BaCaZr2O6 [P4/mmm], started as P4/mmm (form 2)
functional: PBEsol
ΔE relative to P4/mmm (form 1): -4.54 meV atom⁻¹